Computed values

At the MACE-MPA-0 (machine-learned potential) level, HfZrCu2Ga2 (space group P-3m1) (1 + 1 superlattice) shows a bulk modulus of 115 GPa.
At the r²SCAN+rVV10 level, RbTlF₂ (space group Amm2, #38) (3:3 superlattice) shows a mean distance from Rb to its 5 nearest neighbours of 2.737 Å.
At the v2-sregTM level, a sheet of TaNbCSe₂ (bilayer, 0° twist, Se atop Se) (remark: doubtful) shows a density of states within about 0.2 eV of the Fermi level of 0.234 states/eV per atom.
According to r²SCAN+SOC, WV2Re2Al (space group Pm) (2 + 2 superlattice) has a volume of 15 Å³/atom.